DFT results

crystal; method; remark; result
a-Co60Al20B11Cr9; r²SCAN; a learned potential made the glass; "ρ 6.999 g/cc; average coordination number Z 12.3; avg. bond length 2.502 Å; energy of formation ΔEf -0.0296 eV per atom"
melt-quenched amorphous In0.77Zn0.16Ga0.07O1.42; r2SCAN+rVV10; a learned potential made the glass; "ρ 6.664 g/cc; Young's modulus (Y) 103 GPa; mean cationic coordination number ⟨CN⟩ 5.31; avg. bond length 2.123 Å; energy of formation ΔEf -1.77 eV per atom"
amorphous In42Si28Al15Sn15 oxide; r2SCAN+rVV10; a learned potential made the glass; "ρ 5.058 g/cc; Young's modulus (Y) 105 GPa; mean cationic coordination number ⟨CN⟩ 5.03; avg. bond length 1.976 Å; energy of formation ΔEf -2.32 eV per atom"
melt-quenched amorphous Al2O3/TiO2-doped SiO2 (14.3 mol% Al2O3 and 9.1 mol% TiO2); r2SCAN+rVV10; a learned potential made the glass; "ρ 2.409 g/cc; Young's modulus (Y) 70.0 GPa; mean cationic coordination number ⟨CN⟩ 4.08; avg. bond length 1.676 Å; energy of formation ΔEf -3.02 eV per atom"
a-Fe70B19Ni11; r²SCAN; a learned potential made the glass; "ρ 7.495 g/cc; average coordination number Z 12.3; avg. bond length 2.476 Å; energy of formation ΔEf 0.0166 eV per atom"
amorphous Ge40Sb30Te30; r2SCAN+rVV10; a learned potential made the glass; "ρ 5.711 g/cc; Young's modulus (Y) 35.9 GPa; average coordination number Z 3.20; avg. bond length 2.703 Å; energy of formation ΔEf 0.100 eV per atom"
melt-quenched amorphous Si0.55Ca0.18Mg0.18Al0.09O0.61N0.66; r2SCAN+rVV10; a learned potential made the glass; "ρ 2.948 g/cc; Young's modulus (Y) 147 GPa; mean cationic coordination number ⟨CN⟩ 4.58; avg. bond length 1.977 Å; energy of formation ΔEf -2.10 eV per atom"
melt-quenched amorphous Zn0.38Sn0.34In0.28O1.48; r2SCAN+rVV10; a learned potential made the glass; "ρ 6.379 g/cc; Young's modulus (Y) 110 GPa; mean cationic coordination number ⟨CN⟩ 5.23; avg. bond length 2.074 Å; energy of formation ΔEf -1.71 eV per atom"
melt-quenched amorphous HfO2-Ta2O5-Al2O3 (13.8 mol% Ta2O5 and 11.9 mol% Al2O3, balance HfO2); r2SCAN+rVV10; a learned potential made the glass; "ρ 8.289 g/cc; Young's modulus (Y) 151 GPa; mean cationic coordination number ⟨CN⟩ 6.03; avg. bond length 2.041 Å; energy of formation ΔEf -3.47 eV per atom"
amorphous La65Zr18Al17 oxide; r2SCAN+rVV10; a learned potential made the glass; "ρ 5.710 g/cc; Young's modulus (Y) 88.4 GPa; mean cationic coordination number ⟨CN⟩ 6.17; avg. bond length 2.334 Å; energy of formation ΔEf -3.64 eV per atom"
amorphous Si75Zn16B9 oxide; r2SCAN+rVV10; a learned potential made the glass; "ρ 2.536 g/cc; Young's modulus (Y) 59.6 GPa; mean cationic coordination number ⟨CN⟩ 3.90; avg. bond length 1.658 Å; energy of formation ΔEf -2.75 eV per atom"
amorphous Zr42Ti38Al20 oxide; r2SCAN+rVV10; a learned potential made the glass; "ρ 4.534 g/cc; Young's modulus (Y) 132 GPa; mean cationic coordination number ⟨CN⟩ 5.83; avg. bond length 2.014 Å; energy of formation ΔEf -3.44 eV per atom"